1. BaIrGaO6(11-20) surface in P312, no. 149, 10.4 Å film: TM E_vac − E_CBM 5.54 eV
2. Al2Te5 in I4/m, no. 87: DFT-r2SCAN bulk modulus B_0 14 GPa
3. La2NTe in P4/nmm, no. 129: rMS-RPBEl D(E) averaged from about 0.2 eV below to about 0.2 eV above E_F 0.464 states/eV per atom
4. CaPb2O2Cl2, In_Pb center in a sheet, 1 in 10: DFT-HSE06 (remark: doubtful) ionization energy 5.68 eV
5. SrCaPb4Sn2Te8 in I4/mmm, no. 139: PET-MAD-S 1.6 (machine-learned potential) cell volume per atom 34.5 Å³/atom
6. Ru2CoCu(11-20) surface in P-6m2, no. 187, 3.9 Å film: DFT-PBEsol electron work function 4.43 eV
7. LiLa2FeO6 in R-3, no. 148, vanadium replacing Li, 1 in 4: r2SCAN+rVV10 (remark: not the ground state) total spin moment per cell 14 Bohr magnetons, maximum site-projected spin moment 3.143 Bohr magnetons
8. DyTl in Pm-3m, no. 221: DFT (LDA) D(E) averaged from about 0.2 eV below to about 0.2 eV above E_F 5.863 states/eV per atom, average electron speed at the Fermi level 0.703 10⁵ m/s, spin polarization near the Fermi level -87.57 %, maximum site-projected spin moment 4.561 Bohr magnetons
9. InSeO3F in P-1, (001) surface, 13.1 Å film: WC (remark: doubtful: it includes the strain energy of another functional's geometry) E_surf 0.39 J/m^2
10. Zr2PdAl3 in P63/mmc, no. 194, Au_Pd center, 1 in 6: DFT-r2SCAN substitutional energy 0.33 eV
11. Mg2Cd4SeTe5 in Pmm2, no. 25, neutral Vac_Te center (site 4 of 5), 24-atom cell, from the pure elements: DFT-r2SCAN formation energy E_f 3.09 eV
12. TeAsCl, neutral Te vacancy in a sheet, 36-atom cell: DFT-r2SCAN (remark: doubtful) ionization energy 6.30 eV
13. WPt4Cu3(100) surface in I4/mmm, no. 139, 3.9 Å film: DFT (LDA) (remark: doubtful: it includes the strain energy of another functional's geometry) E_surf 2.69 J/m^2
14. CdZrF6 (cadmium hexafluorozirconate) in Fm-3m, no. 225, (001) surface plane, 12.7 Å film: MACE-MPA-0+D3(BJ) (machine-learned potential) E_surf 0.42 J/m^2
15. La2Ag2O5 in C2/m, no. 12: AM05 enthalpy of formation -1.93 eV atom⁻¹
16. Mg2CuGa8 in Cmmm, Cd substituting for Ga (site 1 of 3), 1 in 24: N12 (remark: doubtful: it includes the strain energy of another functional's geometry) substitutional energy 0.28 eV
17. TaMnPt2(100) surface in I4/mmm, no. 139, 5.8 Å film: BEEF-vdW magnetic moment per atom 0.84 μB per atom
18. CsLuTe2 in P63/mmc, no. 194: PET-OMat-S (machine-learned potential) enthalpy of formation -1.34 eV atom⁻¹
19. CsAgBr2, thin film exposing the (100) face, about 10 Å thick: HSEsol theoretical bandgap 3.41 eV
20. AgBi3O4Br2 in Amm2, no. 38, Pb_Bi center (site 2 of 3), 1 in 9: DFT-HSE06 cell length a 5.582 Å, b lattice parameter 5.593 Å, lattice constant c 12.82 Å, average distance from the dopant site to its 4 nearest neighbors 2.406 Å, ΔV/V (per-atom volumes) 1.812 %
21. MgIr8 in I4/mmm: SevenNet-0 (machine-learned potential) shear modulus (VRH average) 71.98 GPa, VRH-averaged elastic modulus E 194.4 GPa, second-order elastic constant C11 333.9 GPa, second-order elastic constant C12 123.1 GPa, second-order elastic constant C13 186.1 GPa, second-order elastic constant C33 293.7 GPa
22. ZnBi2F8(010) surface in C2/m, no. 12, 3.7 Å film: PET-MAD-S 1.6 (machine-learned potential) E_surf 0.43 J/m^2
23. NiCu7 in P2/m, no. 10, neutral Vac_Cu center (site 3 of 5), 32-atom cell: DFT-PBEsol D(E) averaged from about 0.4 eV below to about 0.4 eV above E_F 0.483 states/eV per atom
24. Ge4SSe3, Te_Se center (site 1 of 2) in a sheet, 8.33% Te: DFT-HSE06 E_vac − E_CBM 3.04 eV
25. Au3AgIn5 in I-4m2: DFT-r2SCAN enthalpy of formation -0.25 eV atom⁻¹
26. In2SnBi2 in C2/m, no. 12, Mg_In center (2-fold site), 1 in 12: DFT-PBEsol (remark: doubtful) D(E) averaged from about 0.4 eV below to about 0.4 eV above E_F 0.460 states/eV per atom
27. ScCr2Te4(001) surface in C2/m, no. 12, 12.2 Å film: MACE-MPA-0 (machine-learned potential) E_surf 0.73 J/m^2
28. Hf2Ir(001) surface in I4/mmm, no. 139, 5.2 Å film: MVS D(E) averaged from about 0.2 eV below to about 0.2 eV above E_F 0.776 states/eV per atom
29. CaCu2Al2 in I4/mmm, no. 139: DFT-PBEsol theoretical bandgap 0.00 eV
30. Rb2VSe5(001) surface in C2, no. 5, 4.9 Å film: DFT-HSE06 (remark: not the ground state) ionization energy 4.75 eV
31. B4NP2As(010) surface in Cm, no. 8, 7.6 Å film: DFT-r2SCAN ionization energy 5.68 eV
32. ScNiGa2(001) surface in Cmcm, no. 63, 9.6 Å film: vdW-DF2 (remark: doubtful: it includes the strain energy of another functional's geometry) E_surf 1.14 J/m^2